Computed values

Q: What does transition-state theory on ωB97M-V//r2SCAN+rVV10 give for the reaction PH3(g) → PH2* + H* (dissociative adsorption; PH2 goes to the Ga atom and H to the As atom) at two bonded surface atoms (bare Ga and bare As) on unpassivated clean In0.5Ga0.5As(110) surface (A = 1.46 nm² per surface cell) (remark: r2SCAN+rVV10 missed its lab check on barriers; one random arrangement of the alloy)?
A: The log10 of the number of barrier crossings per second per free site from the gas at 1 Torr, 400 °C is -4.4, the log10 of the number of barrier crossings per second per free site from the gas at 1 Torr, 550 °C is -3.1, the log10 of the number of barrier crossings per second per free site from the gas at 1 Torr, 700 °C is -2.1, the log10 of the surface reaction rate constant in s⁻¹, starting from the adsorbed state, at 400 °C is 0.8, the log10 of the surface reaction rate constant in s⁻¹, starting from the adsorbed state, at 550 °C is 2.9 and the log10 of the surface reaction rate constant in s⁻¹, starting from the adsorbed state, at 700 °C is 4.4.

Task: estimate the transition-state theory on HSE06-D3(BJ)//r2SCAN+rVV10 result for tetrakis(dimethylamido)hafnium adsorbed on a full inhibitor layer of butyltrihydroxysilane (bound by Si(nBu)(OH)3 + H* → SiC4H11O2* + H2O; 2.8 per nm²) on amorphous SiO2 with 4.1 OH/nm² (A = 1.45 nm² per cell) (remark: not checked against measurements; one patch of a glass that a learned potential made; the slab has a lower form; with estimated vibrations).
Answer: Arrhenius activation energy of molecular desorption at 250 °C 1.18 eV, log10 k_des (k_des in s⁻¹) for desorption of the intact molecule at 150 °C 8.2, log10 k_des (k_des in s⁻¹) for desorption of the intact molecule at 250 °C 10.9 and log10 k_des (k_des in s⁻¹) for desorption of the intact molecule at 350 °C 12.7